r2SCAN+D3(BJ) run on monoclinic NbSnS4 (C2/m), two-dimensional crystal, layer count 2 finished: work function = 5.75 eV
r2SCAN+D3(BJ) run on tetragonal Ta2S (P4/nmm), two-dimensional crystal, layer count 2 finished: mean distance to the nearest neighbour = 2.590 Å, height between the outermost atoms = 16.16 Å, mean spacing of the layers = 9.199 Å
r2SCAN+D3(BJ) run on TaW4S8Se2 (Cm), sheet, 2 layers finished: density of states within about 0.2 eV of the Fermi level = 0.232 states/eV per atom
r2SCAN run on trigonal Ga4NP3 (P3m1), (11-20) surface, 7.4 Å thick layer finished: ionization potential = 5.66 eV
HSE06 run on triclinic K2Cu3Se4O12 (P-1), P substitutional on O (site 5 of 6), site fraction 1/24 finished: theoretical gap between filled and empty levels = 1.908 eV, net spin moment of the cell = 7 μB, largest spin moment on one atom = 0.792 μB
HSE06+D3 run on monoclinic TeO3 (tellurium trioxide) (C2/m), two-dimensional crystal, layer count 2 finished: ionization potential = 10.51 eV
r2SCAN run on hexagonal CrSnO2 (P63/mmc), neutral Sn-on-Cr antisite, 32-atom supercell finished: mean outward shift of the defect site's first shell of neighbours = 0.048 Å, largest shift of a host atom = 0.093 Å
HSE12s run on rhombohedral LaNiCuGa (R3m), (11-20) surface, 10.5 Å thick layer finished: work function = 3.42 eV
r2SCAN run on trigonal Mg2Pd4In3 (P-3m1) finished: density of states within about 0.2 eV of the Fermi level = 0.357 states/eV per atom
rev-vdW-DF2 run on tetragonal Cu4As (I4/m), (101) surface, 9.3 Å thick layer (remark: doubtful: it includes the strain energy of another functional's geometry) finished: surface energy = 1.23 J/m2
HSE06 run on monoclinic ZrReS4 (C2/m), two-dimensional crystal, layer count 2 (remark: doubtful: the cells may differ in a second way, such as a distortion that only some of them made, so their differences needn't come from the stated change) finished: theoretical band gap = 0.33 eV
LDA run on monoclinic ZnAl3 (C2/m), (010) surface, 8.4 Å thick layer finished: work function = 4.06 eV
HSE06 run on In2B5N7 (Cm), Si substituting for B (site 4 of 5), 1 in 15 (remark: doubtful) finished: net spin moment of the cell = 1 μB
PBEsol run on orthorhombic Pd4Ni2Ge2Si (Amm2) finished: formation energy = -0.59 eV/atom
MACE-MPA-0 (machine-learned potential) run on orthorhombic IrPt2Al3 (Fmmm), Ge substitutional on Al (next to 4 Al, 2 Ir and 6 Pt), site fraction 1/12 finished: substitution energy = 1.89 eV
PBEsol run on Ag2Cu5 (R-3m), (11-20) surface, 6.7 Å film finished: work function = 4.42 eV
MACE-MPA-0 (machine-learned potential) run on rhombohedral Ta2Co3Au2 (R-3m) finished: shear modulus (Hill average) = 54.68 GPa, Young's modulus (Hill average) = 147.2 GPa, elastic constant C11 = 246.1 GPa, elastic constant C12 = 143.4 GPa, elastic constant C13 = 105.4 GPa, elastic constant C33 = 238.9 GPa
r2SCAN+D3(BJ) run on InGa4Al3As8 (Pm), Cd substituting for Ga (site 4 of 4), 1 in 16 (remark: doubtful) finished: substitution energy = 1.21 eV
MS1 run on monoclinic ErAgW2O8 (C2/m) finished: largest spin moment on one atom = 2.905 μB
PBEsol run on HfAl, film with its surfaces parallel to the (110) planes, ≈12 Å thick, Hf → Ti substitution at the outermost Hf sites finished: mean distance to the nearest neighbour = 2.712 Å, height between the outermost atoms = 10.47 Å, distance from a replaced site to the nearest atom of the rest of the film = 2.717 Å
r2SCAN run on monoclinic Zn2Ti3O8 (C2/m), neutral Li at an interstitial site, 26-atom supercell (remark: doubtful) finished: net spin moment of the cell = 1 μB
r2SCAN run on orthorhombic MnCr2WO8 (Cmmm), (010) surface, 9.6 Å thick layer (remark: not the ground state) finished: work function = 5.86 eV
PBEsol run on cubic ZrPtIn (F-43m), (110) surface, 4.5 Å thick layer finished: density of states within about 0.2 eV of the Fermi level = 1.208 states/eV per atom
rev-vdW-DF2 run on Cs2Li4AsSb (Pmm2), Pb substituting for Li (next to 1 As, 3 Li and 2 Sb), 1 in 16 (remark: doubtful: it includes the strain energy of another functional's geometry) finished: substitution energy = 1.49 eV